We ran r²SCAN+rVV10 on Al3GaTe10 (Cm) and found that its mean distance from Ga to its 4 nearest neighbours is 2.660 Å and its mean distance from Al to its 4 nearest neighbours is 2.656 Å.

We ran r²SCAN+D3(BJ) on In2AlGaSSe3 (Pm) and found that its mean distance from Ga to its 4 nearest neighbours is 2.482 Å and its mean distance from Al to its 4 nearest neighbours is 2.431 Å.

We ran HSE06+D3 on Al1 Ga3 In2 Se6 (Cm, monoclinic) and found that its mean distance from Ga to its 4 nearest neighbours is 2.486 Å and its mean distance from Al to its 4 nearest neighbours is 2.482 Å.

When In2Al3GaSe6 (Cm) is calculated with HSE06+D3, the mean distance from Ga to its 4 nearest neighbours is 2.506 Å and the mean distance from Al to its 4 nearest neighbours is 2.476 Å.